Calculated properties

## ordered PbS0.2Se0.6Te0.2 [R3m, no. 160]
PET-OMat-S (machine-learned potential) results
lowest optical phonon at the zone centre (negative if imaginary): 14.02 cm⁻¹

## ordered Cd0.4Zn0.6S0.4Te0.6 [R3m, no. 160], +2.4% biaxial (0001) strain at constant perpendicular cell length
PET-OMat-S+D3(BJ) (machine-learned potential) results
lowest optical phonon at the zone centre (negative if imaginary): 26.66 cm⁻¹